DFT results

Crystal & Symmetry & Method & Remark & Heat of formation [eV atom⁻¹] \\
\hline
PdNi$_{3}$ & No. 65 & revTPSS & doubtful: it includes the strain energy of another functional's geometry & 0.06 \\
aluminum orthotantalate & No. 15 & SevenNet-0 (machine-learned potential) & - & -2.88 \\
BaY$_{2}$HfO$_{6}$ & No. 155 & GGA-PBEsol & - & -3.24 \\
Ti7NiSi8 & Cm & rVV10 & doubtful: it includes the strain energy of another functional's geometry & -0.53 \\